Calculated properties

β-Ga$_2$O$_3$, point defect Sn$_{Ga}$, on the 4i site with 6 O neighbours at a mean 2.00 Å, in the growth that favours it most, with chemical potentials relative to the elements of 0 eV for Sn and -1.01 eV for Ga by r2SCAN with HSE06 band edges + a hydrogenic model with r2SCAN's band mass (remark: not checked against measurements) -> formation energy with Fermi level at valence band top (charge 0) 1.22 eV